Calculated properties

Formula; Case; Method; Remark; Thermodynamic charge transition level ε(0/-2) referenced to the Si0.25Ge0.75 valence band maximum [eV]
Ge dangling bond (backed by two Si and one Ge) with N in place of the Ge near the interface of SiO2 on relaxed Si0.25Ge0.75(001); within Si0.25Ge0.75, 0.9 Å from interface no. 1; HISS; "one site in one model; the same calculation in HSE06 missed its lab check"; 1.04